Crystal; Symmetry; Theory; Remark; Ratio of the best direction's lattice thermal conductivity to the worst's at 300 K by the Boltzmann equation in r2SCAN; Lattice thermal conductivity in r2SCAN at 300 K in the worst direction [W/(m K)]; Mean lattice thermal conductivity at 300 K by the Boltzmann equation in r2SCAN [W/(m K)]
LuBiO2; #166; Boltzmann equation in r²SCAN; "without scattering by electrons; metallic, and in good metals electrons carry most of the heat; the lattice part leaves out scattering by electrons, so may be too high"; 1.11; 6.68; 7.16